First-principles data

| crystal | space group | case | method | remark | result |
|---|---|---|---|---|---|
| amorphous TiSi2O6 | - | one Ar atom, at one cell's lowest site, centred 3.08 Å from the nearest atom of the undisturbed glass, closest contact Ar to O 3.13 Å | rev-vdW-DF2 on r2SCAN+rVV10 geometries | not checked against measurements; a learned potential made the glass | solution energy E_sol (gas-phase reference, negative = bound) -0.20 eV |
| diamond cubic silicon | Fd3̄m, #227 | substitutional fluorine, q = 0, S = 1/2, F displaced from the lattice site, akin to an interstitial–vacancy complex | PBEsol (partly with r2SCAN force constants) + T-matrix | not checked against measurements; leaves out scattering by the defect's spin or reorientation; rough, as its spin state depends on the k-points; rough, as an atom is too loosely held to be harmonic | lowest resonance frequency in phonon scattering from the phase shifts, including broad resonances 1.7 THz |
| elementary step *SiH₂I₂ → *SiH₂I + *I on Si-terminated C54-TiSi₂(111) in the presence of 3.7 preadsorbed N(CH₃)₂ per nm² | - | A = 1.36 nm² | harmonic transition-state theory on r2SCAN+rVV10//rev-vdW-DF2 | the same calculation in rev-vdW-DF2 missed its lab check on clean surfaces' barriers; the layer rearranges into a higher form than its reference, and a lower one may exist; any barrier to entering the layer is left out | log10(s_r) at 300 °C, with s_r the reactive sticking coefficient without blocking by the layer -7.1 |
| gas-phase ligand-exchange reaction SnH₂Cl₂ + AlH₃ → SnH₃Cl + AlH₂Cl | - | - | ωB97X-D3(BJ) | - | activation entropy ΔS‡ at 298 K and 1 bar relative to the separated reactants, singlet path -145.9 J/(mol K); zero-point contribution to the transition-state enthalpy relative to the separated reactants, singlet path 10.2 kJ mol⁻¹ |
| Pt(CH3)3Cp adsorbed on Si-terminated PtSi(011) (axes b < a < c) precovered with 5.7 I per nm² | - | A = 1.58 nm² | rev-vdW-DF2 | this method missed its lab check on clean surfaces; it binds differently on the clean surface | E_ads − E_ads(clean surface), positive if weaker 0.40 eV |
| isolated Au adatom at the A-type step (square microfacet) of Pt(111) | - | - | RPBE | - | step attachment energy at the ascending step edge, relative to the terrace (negative if bound to the step) -0.575 eV |
| CH₃C(CH₃)N* dissociation to CH₃C(CH₂)N* and H* on NiSi(010) with mixed Ni/Si termination (indexed with b < a < c) | - | - | rev-vdW-DF2 | not checked against measurements | reaction energy at infinite separation of the adsorbed species -0.14 eV |
| one-third dissociated H₂S monolayer on zinc-blende ZnS(110) (one molecule per surface Zn, fragments SH and H) | - | band of the wag of SH2 bonded to Zn (the lower in wavenumber of 2 such; 2 modes per cell) at the reacting site before the step S-H* + SiMe3(NMe2) → S-SiMe3* + HNMe2, simulation cell of 1.2 nm² | GGA-PBEsol | not checked against measurements; rough, from few k-points | sum of the two in-plane components of the infrared intensity per cell 21 km/mol |
| freestanding HfO₂ membrane with (011) faces and 8 cation layers, derived from the polar oIII polymorph (Pca2_1) | - | P ∥ c, 4 H₂O(ads) per face and 1 H⁺ transferred (+ face → − face) per 37 Å² cell | one-shot HSE06 on r2SCAN+rVV10 orbitals and geometries | not checked against measurements; the bare film is only metastable | cumulative H₂O adsorption energy per cell on the initially bare film (negative if energetically favoured) -9.529 eV |
| AlH(CH₃)₂(ads) → Al(CH₃)₂(ads) + H(ads) on Al-terminated Al₃Ta(110), CH₃O-precovered at 8.6 nm⁻² | - | A = 1.4 nm² | r2SCAN+rVV10//rev-vdW-DF2 | the same calculation in rev-vdW-DF2 missed its lab check on clean surfaces' barriers; the layer has a lower arrangement that the search missed; the surface itself rearranges; the layer rearranges into a higher form than its reference, and a lower one may exist; the barrier may be too low, as DFT didn't follow the whole path; any barrier to entering the layer is left out | transition-state energy relative to the gas-phase reactant 0.08 eV |
| amorphous Ga-Zn-O with Ga:Zn = 2:1 | - | O atom (bonded to 3 Ga and 1 Zn; 3.63 Å from the defect) at interstitial H (charge +1; as a hydroxyl; nearest metals Ga at 2.4 Å, Zn at 2.5 Å, Ga at 2.5 Å, Ga at 2.6 Å and Zn at 3.3 Å) | r²SCAN | not checked against measurements; a learned potential made the glass; without the cell's charged background, about 0.2 eV higher per unit of positive charge; with the core hole its sign may differ | initial-state O 1s core-level shift (CLS) from the mean O binding energy in the defect-free film 0.57 eV; O 1s binding energy shift in the initial-state approximation, relative to the same atom without the defect 0.12 eV |
| bare Cu2O(111) | - | C atom (in C4H10Ga; bonded to 3 H and C; one of 2 alike) of reacted GaEt3 (split into C4H10Ga (on O) and C2H5CuO (with CuO from the slab, with no bond to the surface)), coverage 0.81 per nm² | r2SCAN on r2SCAN+rVV10 geometries | another termination may be more stable; the surface is metastable, as it has a lower form; includes a rearrangement of the slab; other products may be lower | ground-state Bader charge of C 0.01 e; final-state Bader charge of C, including the core-hole charge -1.11 e; increase in the adsorbate's Bader electron population with the core hole (an overestimate of the charge transfer) 0.13; spread of the C 1s initial-state shifts across like atoms (highest minus lowest) 0.12 eV |
| non-crystalline In–Ga–Zn oxide with [In]:[Ga]:[Zn] = 1:2:1 | - | In atom (bonded to 5 O and 1 H; to 6 O without the defect; 1.99 Å from the defect) at an O vacancy holding two H (charge +2; as one H on metal and a hydroxyl; the missing O was bonded to 2 In, 1 Ga and 1 Zn; nearest metals Zn at 2.0 Å, In at 2.2 Å, In at 2.3 Å, Ga at 2.5 Å and In at 3.4 Å) | LAK on r2SCAN geometries | such values missed their lab check, which had only other elements; a learned potential made the glass | nuclear quadrupole interaction constant C_Q(¹¹⁵In) 163 MHz |
| gaseous Zr(tBu)(OMe)3 | - | name: (tert-butyl)trimethoxozirconium | ωB97M-V//ωB97X-D3(BJ) | - | C 2p contribution to the hole orbital after ionisation without geometry relaxation 55 %; H 1s contribution to the hole orbital after ionisation without geometry relaxation 17 %; Zr 4d contribution to the hole orbital after ionisation without geometry relaxation 16 %; rms radius of the hole orbital for vertical ionization 1.8 Å |
| extra Ti atom in OSG (SiCOH) in which one quarter of the bridges are CH₂ | - | averaged over the lowest-energy site in each cell | DD-PBE0 on r2SCAN geometries | not checked against measurements; the glass is a bond-switching model | (3+/2+) triple donor level above the valence band 1.05 eV; (2+/1+) double donor level above the valence band 4.10 eV; (1+/0) donor level above the valence band 5.08 eV |
| wurtzite zinc oxide | P6₃mc, #186 | barium substitutional on zinc, neutral, defect concentration 1 × 10²⁰ cm⁻³ | r2SCAN + T-matrix and Boltzmann transport | this method missed its lab check; the longest shear waves are probably too slow | ⟨τ_ph-def⁻¹⟩ at 0.5 THz 0.15 ns⁻¹; ⟨τ_ph-def⁻¹⟩ at 1 THz 5.7 ns⁻¹ |